BaIn2Sb2 in R-3m, No. 166; r2SCAN+rVV10; interband ε2 (0.5 eV): 2.6; interband ε2 (0.75 eV): 2.4; interband ε2 (1 eV): 2.6; interband ε2 (1.25 eV): 3.2; interband ε2 (1.5 eV): 5.6; interband ε2 (2 eV): 12
SrMgGe in P4/nmm; r2SCAN meta-GGA; interband ε2 (0.5 eV): 3.6; interband ε2 (0.75 eV): 2.7; interband ε2 (1 eV): 2.6; interband ε2 (1.25 eV): 3.2; interband ε2 (1.5 eV): 4.9; interband ε2 (2 eV): 15
B3Ir2Mg4 in C2/m, No. 12; r2SCAN meta-GGA; interband ε2 (3 eV): 10; interband ε2 (5 eV): 8.1
As6ScSr3Zr2 in C2/m, No. 12; r2SCAN+rVV10; interband ε2 (3 eV): 6.0; interband ε2 (5 eV): 10
Y2NiPt3Si4 in P-4m2; r2SCAN meta-GGA; interband ε2 (0.5 eV): 48; interband ε2 (0.75 eV): 25; interband ε2 (1 eV): 25; interband ε2 (1.25 eV): 23; interband ε2 (1.5 eV): 15; interband ε2 (2 eV): 11
La2Au4Zn5 in Fmmm; r2SCAN meta-GGA; interband ε2 (3 eV): 10; interband ε2 (5 eV): 6.4
Cu2PS4 in I-42m, No. 121; r2SCAN meta-GGA; interband ε2 (0.5 eV): 8.8; interband ε2 (0.75 eV): 5.8; interband ε2 (1 eV): 6.1; interband ε2 (1.25 eV): 1.5; interband ε2 (1.5 eV): 2.3; interband ε2 (2 eV): 2.0
CaInSb in I4/mmm, No. 139; r2SCAN+rVV10; interband ε2 (0.5 eV): 25; interband ε2 (0.75 eV): 18; interband ε2 (1 eV): 40; interband ε2 (1.25 eV): 26; interband ε2 (1.5 eV): 31; interband ε2 (2 eV): 23
Zr3Zn2Al in Cmmm; r2SCAN meta-GGA; interband ε2 (3 eV): 15; interband ε2 (5 eV): 7.3
Y2Ag3AuAl4 in P-4m2; r2SCAN meta-GGA; interband ε2 (3 eV): 11; interband ε2 (5 eV): 6.4
RuSSn in P21/c, No. 14; r2SCAN meta-GGA; interband ε2 (3 eV): 15; interband ε2 (5 eV): 10
GaRh2Y4 in R-3m, No. 166; r2SCAN meta-GGA; interband ε2 (0.5 eV): 57; interband ε2 (0.75 eV): 41; interband ε2 (1 eV): 35; interband ε2 (1.25 eV): 25; interband ε2 (1.5 eV): 19; interband ε2 (2 eV): 11
Ga2YZn3 in Immm, No. 71; r2SCAN meta-GGA; interband ε2 (0.5 eV): 33; interband ε2 (0.75 eV): 36; interband ε2 (1 eV): 42; interband ε2 (1.25 eV): 37; interband ε2 (1.5 eV): 41; interband ε2 (2 eV): 38
B2Rh3Sc in P6/mmm, No. 191; r2SCAN meta-GGA; interband ε2 (3 eV): 15; interband ε2 (5 eV): 7.0
CuNi2Zn in P4/mmm, No. 123; r2SCAN meta-GGA; interband ε2 (0.5 eV): 48; interband ε2 (0.75 eV): 55; interband ε2 (1 eV): 46; interband ε2 (1.25 eV): 35; interband ε2 (1.5 eV): 26; interband ε2 (2 eV): 18
CuIn4RhSc2 in Amm2, No. 38; r2SCAN meta-GGA; interband ε2 (0.5 eV): 53; interband ε2 (0.75 eV): 41; interband ε2 (1 eV): 30; interband ε2 (1.25 eV): 27; interband ε2 (1.5 eV): 26; interband ε2 (2 eV): 16
W3P in I-42m; r2SCAN meta-GGA; interband ε2 (0.5 eV): 118; interband ε2 (0.75 eV): 69; interband ε2 (1 eV): 48; interband ε2 (1.25 eV): 45; interband ε2 (1.5 eV): 44; interband ε2 (2 eV): 31
Ca2Sn2Zn in C2/m, No. 12; r2SCAN meta-GGA; interband ε2 (3 eV): 18; interband ε2 (5 eV): 5.3
CoPt2Zn in Pmmm, No. 47; r2SCAN meta-GGA; interband ε2 (0.5 eV): 27; interband ε2 (0.75 eV): 26; interband ε2 (1 eV): 23; interband ε2 (1.25 eV): 23; interband ε2 (1.5 eV): 24; interband ε2 (2 eV): 21
Ca6AgGa2 in P42/mnm; r2SCAN meta-GGA; interband ε2 (3 eV): 3.7; interband ε2 (5 eV): 3.9
BaPd2Sb2 in P21/m; r2SCAN+rVV10; interband ε2 (0.5 eV): 64; interband ε2 (0.75 eV): 35; interband ε2 (1 eV): 28; interband ε2 (1.25 eV): 20; interband ε2 (1.5 eV): 11; interband ε2 (2 eV): 8.2
Ag5Au in P-62m, No. 189; r2SCAN meta-GGA; interband ε2 (3 eV): 2.3; interband ε2 (5 eV): 4.0
CaMg6Zr in P-6m2, No. 187; r2SCAN meta-GGA; interband ε2 (3 eV): 9.0; interband ε2 (5 eV): 4.0
Sr2GaTcO6 in Fm-3m; r2SCAN meta-GGA; interband ε2 (0.5 eV): 1.2; interband ε2 (0.75 eV): 0.24; interband ε2 (1 eV): 0.03; interband ε2 (1.25 eV): 0.00; interband ε2 (1.5 eV): 0.00; interband ε2 (2 eV): 0.03
B4TaV in P6/mmm, No. 191; r2SCAN meta-GGA; interband ε2 (3 eV): 9.4; interband ε2 (5 eV): 9.1
Al4C5Hf2 in R-3m, No. 166; r2SCAN meta-GGA; interband ε2 (3 eV): 3.9; interband ε2 (5 eV): 8.5
CaAg4In4 in I4/m; r2SCAN meta-GGA; interband ε2 (0.5 eV): 66; interband ε2 (0.75 eV): 50; interband ε2 (1 eV): 53; interband ε2 (1.25 eV): 41; interband ε2 (1.5 eV): 35; interband ε2 (2 eV): 28
Cu2LaNiZn in Imm2, No. 44; r2SCAN meta-GGA; interband ε2 (0.5 eV): 81; interband ε2 (0.75 eV): 69; interband ε2 (1 eV): 41; interband ε2 (1.25 eV): 24; interband ε2 (1.5 eV): 21; interband ε2 (2 eV): 17
FeMnTaTi in P4mm, No. 99; r2SCAN meta-GGA; interband ε2 (3 eV): 31; interband ε2 (5 eV): 17
B2Co5GaZn2 in P4/mbm, No. 127; r2SCAN meta-GGA; interband ε2 (0.5 eV): 55; interband ε2 (0.75 eV): 36; interband ε2 (1 eV): 25; interband ε2 (1.25 eV): 22; interband ε2 (1.5 eV): 25; interband ε2 (2 eV): 18
Pt3Rh in I4/mmm, No. 139; r2SCAN meta-GGA; interband ε2 (3 eV): 12; interband ε2 (5 eV): 4.4
La2PtRhZn4 in Amm2, No. 38; r2SCAN meta-GGA; interband ε2 (0.5 eV): 49; interband ε2 (0.75 eV): 34; interband ε2 (1 eV): 27; interband ε2 (1.25 eV): 24; interband ε2 (1.5 eV): 21; interband ε2 (2 eV): 17